{"compound": "NiCo3Y6", "space_group": "Pmn21", "method": "r2SCAN meta-GGA", "density [g/cm³]": 5.52, "energy above competing phases [meV/atom]": 59, "cohesive energy [eV/atom]": 4.45, "states at Fermi level [per eV per atom]": 0.80}
{"compound": "TiBa2SiP4", "space_group": "F222", "method": "r2SCAN meta-GGA", "volume [Å³ per atom]": 26.6}